DFT results

## rhombohedral H2TaNbO6 [R-3, No. 148]
MACE-MPA-0 (machine-learned potential) results
formation energy: -2.09 eV/atom

## ZrPtSi2 [Pmma]
PBE results
formation energy: -0.68 eV/atom

## TiMoN2 [R-3m]
LDA results
remark: doubtful: it includes the strain energy of another functional's geometry
formation energy: -1.60 eV/atom

## orthorhombic Cd2WC2 [Imm2, No. 44]
PBE results
remark: doubtful: it includes the strain energy of another functional's geometry
formation energy: 1.00 eV/atom

## Hf8C3N3 [C2/m], C2/m order with 33% unlike pairs
SevenNet-0 (machine-learned potential) results
formation energy: -1.21 eV/atom

## HgZnSTe [P3m1]
LDA results
formation energy: -0.39 eV/atom

## tetragonal Al2Ir [P4/mmm, No. 123]
PET-OMat-S (machine-learned potential) results
formation energy: -0.67 eV/atom

## antiperovskite Ca3SnO
PBEsol results
formation energy: -1.69 eV/atom

## trigonal Mg4S2SeTe [P3m1, No. 156]
LDA results
formation energy: -1.18 eV/atom

## rhombohedral In4AlN3As2 [R3m, No. 160]
PET-MAD-S 1.6 (machine-learned potential) results
formation energy: -0.14 eV/atom

## rhombohedral NaNO3 [R3m, No. 160]
PBE+D3 results
remark: doubtful: it includes the strain energy of another functional's geometry
formation energy: -0.97 eV/atom
experiment: NaNO3 (R-3c): formation enthalpy -467.9 kJ/mol (298 K)

## trigonal BaPb2S3 [P-3m1, No. 164]
AM05 results
remark: doubtful: it includes the strain energy of another functional's geometry
formation energy: -0.98 eV/atom

## cubic ordered Ba0.75Sr0.25O [Pm-3m, No. 221]
r²SCAN+rVV10 results
formation energy: -2.85 eV/atom

## rhombohedral ordered KCl0.8I0.2 [R-3m, No. 166]
PBEsol results
formation energy: -1.90 eV/atom

## monoclinic ordered Ga0.5Al0.5As [Cm, No. 8]
LDA results
formation energy: -0.39 eV/atom

## Mn2Ag3Ni3 [P-4m2]
PBE results
formation energy: 0.14 eV/atom

## cubic LiCuS [F-43m, No. 216]
PBEsol results
formation energy: -0.76 eV/atom

## Hf5CN4 [I4/m]
PET-OMat-S (machine-learned potential) results
formation energy: -1.68 eV/atom

## tetragonal RuCu2Al6 [I4/mmm, No. 139]
PET-OMAD-S (machine-learned potential) results
formation energy: -0.20 eV/atom

## monoclinic MnPb3Se2Te2 [Pm, No. 6]
r2SCAN results
remark: not the ground state
formation energy: -0.58 eV/atom

## monoclinic BiSbS3 [Cm, No. 8]
PBE+D3(BJ) results
formation energy: -0.38 eV/atom

## monoclinic ScTaO4 [Pc, No. 7]
PBE results
remark: doubtful: it includes the strain energy of another functional's geometry
formation energy: -3.18 eV/atom

## monoclinic FeMn2SO7 [Cm, No. 8]
PBE+U results
formation energy: -1.83 eV/atom

## hexagonal Cs2CO3 [P6_3/mcm, No. 193]
PBE results
remark: doubtful: it includes the strain energy of another functional's geometry
formation energy: -1.74 eV/atom
experiment: Cs2CO3 (P21/c): formation enthalpy -1119 kJ/mol, or -1.933 eV/atom (298 K)

## monoclinic ordered Sn0.5Si0.5O2 [P2, No. 3]
PBEsol results
formation energy: -2.11 eV/atom

## MgCdSe2 [R3m]
PBE results
formation energy: -0.94 eV/atom

## LaLuO3 [R-3c]
r2SCAN results
formation energy: -3.79 eV/atom

## tetragonal CaCuZrO4 [I4mm, No. 107]
PBEsol results
formation energy: -2.47 eV/atom

## tetragonal Au2C [P4_2/mnm, No. 136]
PBEsol results
formation energy: 1.40 eV/atom

## YCr3FeC [P6/mmm]
PBE results
formation energy: 0.11 eV/atom

## In3Ga2AlAs6 [C2]
PBEsol results
formation energy: -0.26 eV/atom

## orthorhombic AgO2 [Cmcm, No. 63]
MACE-MPA-0 (machine-learned potential) results
remark: doubtful: it includes the strain energy of another functional's geometry
formation energy: 0.24 eV/atom